Simulation summary

4H-silicon carbide, defect pair of Si-site Mg and interstitial C, 4H polytype, charge -1, spin 1/2, on the quasi-cubic site of Si, about Cs symmetry, nucleus: C with 1 C at 1.27 Å, 2 Si at 1.79 to 1.95 Å and 1 Mg at 2.22 Å, part of the defect and with the most spin, mean of 2 alike / r2SCAN on HSE06 geometries / Voronoi atomic spin population ρ 0.275 electrons
HZO (Pc), Hf-site Au, polar orthorhombic phase, Hf and Zr in alternate (001) planes, charge -2, spin 1/2, about C1 symmetry, nucleus: Zr with 7 O at 2.05 to 2.23 Å, 3.44 Å from the atom with the most spin / PBEsol on HSE06 geometries / Voronoi atomic spin population ρ 0.001 electrons
monoclinic ZrO2 (P21/c), Ni on Zr's site, charge +1, spin 1/2, about C1 symmetry, nucleus: Ni with 6 O at 1.84 to 2.05 Å, part of the defect, 1.93 Å from the atom with the most spin / DD-PBE0 on HSE06 geometries (remark: a lower, rearranged state exists) / Voronoi atomic spin population ρ -0.034 electrons
diamond cubic Si (Fd-3m), Au on Si's site next to Sn on Si's site, charge +1, spin 1, about C3v symmetry, nucleus: Si with 4 Si at 2.36 to 2.37 Å, 5.73 Å from the atom with the most spin, mean of 3 alike / PBEsol on HSE06 geometries (remark: the ground state is unsure) / Voronoi atomic spin population ρ 0.022 electrons
hexagonal lanthana, La-site Ni, charge -1, spin 1, about C3v symmetry, nucleus: La with 7 O at 2.35 to 2.82 Å, 5.38 Å from the atom with the most spin / HSE06 / Voronoi atomic spin population ρ 0.002 electrons
wurtzite GaN (P63mc), Mn on Ga's site next to interstitial F, charge +1, spin 1, about Cs symmetry, nucleus: F with 1 Mn at 1.85 Å and 2 Ga at 2.03 Å, part of the defect, 1.85 Å from the atom with the most spin / r2SCAN on HSE06 geometries (remark: may be spin-contaminated) / Voronoi atomic spin population ρ 0.002 electrons
monoclinic hafnia (P2₁/c), defect pair of O-site F and Hf-site Nb, charge +1, spin 1/2, on the O site with 3 Hf at a mean 2.08 Å, about C1 symmetry, nucleus: Hf with 7 O at 2.04 to 2.25 Å, 3.37 Å from the atom with the most spin / PBEsol on HSE06 geometries / Voronoi atomic spin population ρ 0.005 electrons
rutile SnO2 (P42/mnm), Cr on Sn's site, charge +1, spin 1/2, about D2h symmetry, nucleus: Cr with 6 O at 1.89 to 1.90 Å, part of the defect and with the most spin / HSE06 (remark: the ground state is unsure) / Voronoi atomic spin population ρ 1.319 electrons / spin-up minus spin-down s occupation in the atom's PAW sphere 0.012 electrons / p-orbital spin population in the atom's PAW sphere 0.019 electrons / atomic d spin population ρ_d (PAW sphere) 1.306 electrons
gallium arsenide, defect pair of a Ga antisite on the As site and Ga-site Zn, charge 0, spin 1/2, about Cs symmetry, nucleus: Ga with 4 As at 2.45 to 2.46 Å, 6.16 Å from the atom with the most spin, mean of 2 alike / HSE06 (remark: probably depends on the cell's size) / Voronoi atomic spin population ρ 0.017 electrons / spin-up minus spin-down s occupation in the atom's PAW sphere 0.001 electrons / p-orbital spin population in the atom's PAW sphere 0.013 electrons / atomic d spin population ρ_d (PAW sphere) 0.004 electrons
β-silicon nitride, Si-site Nb, charge -1, spin 1, about Cs symmetry, nucleus: Si with 4 N at 1.66 to 1.76 Å, 3.03 Å from the atom with the most spin, mean of 2 alike / r2SCAN on HSE06 geometries / Voronoi atomic spin population ρ 0.019 electrons
zinc-blende SiGe (F-43m), Si-site Fe, an ordered alloy, charge -2, spin 2, about Td symmetry, nucleus: Ge with 4 Si at 2.40 Å, 8.21 Å from the atom with the most spin, mean of 24 alike / HSE06 / Voronoi atomic spin population ρ -0.003 electrons / spin-up minus spin-down s occupation in the atom's PAW sphere -0.001 electrons / p-orbital spin population in the atom's PAW sphere 0.001 electrons
gallium phosphide, P-site Ge, charge 0, spin 1/2, about C1 symmetry, nucleus: P with 4 Ga at 2.36 to 2.39 Å, 3.81 Å from the atom with the most spin / r2SCAN on HSE06 geometries (remark: sensitive to the k-mesh) / Voronoi atomic spin population ρ 0.048 electrons